Simulation summary

Task: estimate the r²SCAN result for intermetallic NbMnRuIr [F-43m, cubic].
Answer: magnetic moment 1.22 μB per atom

Measurements on unstrained FeSe2 (orthorhombic, Pnnm) find a band gap of 1.0 eV.
Q: What does MN15-L give for marcasite-type FeSe2 [Pnnm, orthorhombic] (ε_biax = +1% in the (010) plane)?
A: The theoretical band gap is 1.03 eV.

Q: What does rVV10 give for GaBr2I [P-1] (at 6 GPa)?
A: The lowest optical phonon at the zone centre (negative if imaginary) is 42.03 cm⁻¹.

Q: What does LDA give for lanthanum cobalt carbide (LaCoC2) [Amm2, orthorhombic]?
A: The density of states within about 0.2 eV of the Fermi level is 0.397 states/eV per atom and the mean Fermi velocity is 2.035 10⁵ m/s.

Task: estimate the HISS result for AlGa3NSb3 [Pm, monoclinic].
Answer: density of states within about 0.4 eV of the Fermi level 0.079 states/eV per atom

Q: What does r²SCAN give for intermetallic NbW2Mo9 [Immm, orthorhombic] (ε_biax = +0.75% in the (010) plane) (remark: without LO-TO splitting)?
A: The highest zone-center phonon is 270 cm⁻¹.

Q: What does r2SCAN+D3(BJ)-ATM give for Tl2CuPSe2 [I-4m2, tetragonal]?
A: The volume is 26.1 Å³ per atom.

Q: What does HSE12s give for calcium selenide (CaSe3) [Cmcm, orthorhombic]?
A: The theoretical band gap is 0.68 eV.

Task: estimate the PBEsol result for intermetallic Hf3Ru6InGa2 [Immm, orthorhombic].
Answer: volume 15.4 Å³ per atom

Q: What does r²SCAN give for ordered Cd0.8Hg0.2Te [I-4m2, tetragonal]?
A: The lowest optical phonon at the zone centre (negative if imaginary) is 21.66 cm⁻¹, the mean lattice thermal conductivity at 300 K is 1.587 W/(m K), the lattice thermal conductivity across the c axis at 300 K is 1.772 W/(m K) and the mean lattice thermal conductivity at 300 K with a single isotope of each element is 1.597 W/(m K).

Q: What does MS2 give for RbScTe2 [P63/mmc] (+1.6% biaxial strain in the (0001) plane, other dimensions held)?
A: The energy relative to the unstrained cell is 3.439 meV/atom and the mean in-plane stress, positive in tension is 1.129 GPa.

Q: What does AM05 give for intermetallic ScRhZn3Cd [R3m, rhombohedral]?
A: The electron effective mass is 1.18 electron masses.

Task: estimate the r²SCAN result for intermetallic SrMgAu2Al2 [P-3m1, trigonal].
Answer: density 7.141 g/cm³, mean distance to the nearest neighbour 2.785 Å, lattice constant a 4.459 Å, lattice constant c 7.560 Å and mean distance from the Al site to its 7 nearest neighbours 2.759 Å

Q: What does LDA give for V2Ta [P-3m1]?
A: The density of states within about 0.2 eV of the Fermi level is 1.551 states/eV per atom and the mean Fermi velocity is 3.006 10⁵ m/s.

Task: estimate the r²SCAN result for AlBN2 [R3m, rhombohedral] (+0.75% uniaxial deformation along [0001]) (remark: without LO-TO splitting).
Answer: highest zone-center phonon 1152 cm⁻¹

Q: What does MACE-MPA-0 (machine-learned potential) give for BaSrGa4O8 [P-31m]?
A: The formation energy is -2.38 eV per atom.